{"formula": "Ca2SiO4", "sg": "P21/m", "xc": "DFT (r2SCAN)", "mean Bader atomic volume of calcium [Å^3]": 12.1, "mean Bader atomic volume of silicon [Å^3]": 2.8, "mean Bader atomic volume of oxygen [Å^3]": 16.1}
{"formula": "LaMgSn", "sg": "Pnma", "xc": "DFT (r2SCAN)", "mean Bader atomic volume of lanthanum [Å^3]": 27.2, "mean Bader atomic volume of magnesium [Å^3]": 9.3, "mean Bader atomic volume of tin [Å^3]": 48.7}
{"formula": "K5AuPoO2", "sg": "P4/mmm", "xc": "r2SCAN+rVV10", "mean Bader atomic volume of potassium [Å^3]": 22.4, "mean Bader atomic volume of gold [Å^3]": 39.9, "mean Bader atomic volume of polonium [Å^3]": 64.8, "mean Bader atomic volume of oxygen [Å^3]": 17.1}
{"formula": "Sr2ZnZrSe5", "sg": "Cmc21", "xc": "r2SCAN+rVV10", "mean Bader atomic volume of strontium [Å^3]": 19.0, "mean Bader atomic volume of zinc [Å^3]": 14.1, "mean Bader atomic volume of zirconium [Å^3]": 13.7, "mean Bader atomic volume of selenium [Å^3]": 32.7}
{"formula": "Ba2LaRh9", "sg": "R-3m", "xc": "DFT (r2SCAN)", "mean Bader atomic volume of barium [Å^3]": 21.9, "mean Bader atomic volume of lanthanum [Å^3]": 20.1, "mean Bader atomic volume of rhodium [Å^3]": 18.1}
{"formula": "NaBaMoF6", "sg": "P312", "xc": "r2SCAN+U", "mean Bader atomic volume of sodium [Å^3]": 7.9, "mean Bader atomic volume of barium [Å^3]": 26.7, "mean Bader atomic volume of molybdenum [Å^3]": 13.0, "mean Bader atomic volume of fluorine [Å^3]": 17.4}
{"formula": "Na2Gd2MgSi4O12F2", "sg": "P21/c", "xc": "DFT (r2SCAN)", "mean Bader atomic volume of sodium [Å^3]": 8.9, "mean Bader atomic volume of gadolinium [Å^3]": 14.0, "mean Bader atomic volume of magnesium [Å^3]": 4.5, "mean Bader atomic volume of silicon [Å^3]": 2.8, "mean Bader atomic volume of oxygen [Å^3]": 15.9, "mean Bader atomic volume of fluorine [Å^3]": 12.8}
{"formula": "TaCoRh2", "sg": "P4/mmm", "xc": "DFT (r2SCAN)", "mean Bader atomic volume of tantalum [Å^3]": 12.4, "mean Bader atomic volume of cobalt [Å^3]": 11.4, "mean Bader atomic volume of rhodium [Å^3]": 15.9}
{"formula": "ilmenite-type magnesium metastannate", "sg": "R-3", "xc": "DFT (r2SCAN)", "mean Bader atomic volume of magnesium [Å^3]": 4.8, "mean Bader atomic volume of tin [Å^3]": 10.1, "mean Bader atomic volume of oxygen [Å^3]": 13.8}
{"formula": "AlNS2Cl4", "sg": "Pnma", "xc": "r2SCAN+rVV10", "mean Bader atomic volume of aluminum [Å^3]": 4.5, "mean Bader atomic volume of nitrogen [Å^3]": 14.6, "mean Bader atomic volume of sulfur [Å^3]": 24.5, "mean Bader atomic volume of chlorine [Å^3]": 33.9}
{"formula": "Ta5Ru6Zn", "sg": "Cmmm", "xc": "DFT (r2SCAN)", "mean Bader atomic volume of tantalum [Å^3]": 13.2, "mean Bader atomic volume of ruthenium [Å^3]": 17.7, "mean Bader atomic volume of zinc [Å^3]": 11.3}
{"formula": "HfPdZnIn", "sg": "F-43m", "xc": "DFT (r2SCAN)", "mean Bader atomic volume of hafnium [Å^3]": 14.7, "mean Bader atomic volume of palladium [Å^3]": 20.8, "mean Bader atomic volume of zinc [Å^3]": 16.1, "mean Bader atomic volume of indium [Å^3]": 18.4}
{"formula": "Sr3Ni4Ga4", "sg": "I-43m", "xc": "DFT (r2SCAN)", "mean Bader atomic volume of strontium [Å^3]": 18.9, "mean Bader atomic volume of nickel [Å^3]": 16.6, "mean Bader atomic volume of gallium [Å^3]": 22.5}
{"formula": "Ni3Pt2Al4", "sg": "C2/m", "xc": "DFT (r2SCAN)", "mean Bader atomic volume of nickel [Å^3]": 14.3, "mean Bader atomic volume of platinum [Å^3]": 25.1, "mean Bader atomic volume of aluminum [Å^3]": 5.6}
{"formula": "Sr2AgZnN", "sg": "P21/m", "xc": "DFT (r2SCAN)", "mean Bader atomic volume of strontium [Å^3]": 20.6, "mean Bader atomic volume of silver [Å^3]": 37.8, "mean Bader atomic volume of zinc [Å^3]": 21.2, "mean Bader atomic volume of nitrogen [Å^3]": 19.8}
{"formula": "CdRhF6", "sg": "R-3", "xc": "DFT (r2SCAN)", "mean Bader atomic volume of cadmium [Å^3]": 14.3, "mean Bader atomic volume of rhodium [Å^3]": 10.4, "mean Bader atomic volume of fluorine [Å^3]": 14.1}